DFT results

Ag5Cr [Cmmm], up-up-down spin configuration by PBEsol → net spin moment 0.25 μB per atom
Nb2WCo4Ag [Pmmm], -3% uniaxial strain along [100] by PBEsol → calculated bandgap 0.00 eV
Cl2HgNO3Rb [P63/mmc], same cell size and shape as CsHgNO3Cl2 by HSE06 → calculated min. direct gap 4.788 eV
Ru2WZn [P4/mmm] by PBEsol → V/N 13.9 Å³ per atom